HSE06 run on diamond cubic elemental silicon (Fd3̄m), pair made of a substitutional Pt dopant and a substitutional Se dopant, charge 0, spin 1, about C3v symmetry, nucleus: Si with 3 Si at 2.34 to 2.36 Å and 1 Se at 2.42 Å, 3.92 Å from the atom with the most spin, mean of 3 alike (remark: the ground state is unsure; sensitive to the k-mesh; rough, as it's sensitive to the k-mesh; the isotropic part lacks core polarization) finished: isotropic ²⁹Si hyperfine parameter A_iso = -4.25 MHz, anisotropic part b of the silicon-29 hyperfine interaction (where A∥ = a + 2b) = -0.83 MHz
DD-PBE0 on HSE06 geometries run on 4H-carborundum, Re dopant on a Si site, 4H polytype, charge +1, spin 1, on the quasi-cubic site of Si, about C3v symmetry, nucleus: Si with 4 C at 1.87 to 1.91 Å, 3.09 Å from the atom with the most spin, mean of 3 alike (remark: the isotropic part lacks core polarization) finished: isotropic ²⁹Si hyperfine parameter A_iso = -28.6 MHz, anisotropic part b of the silicon-29 hyperfine interaction (where A∥ = a + 2b) = -2.30 MHz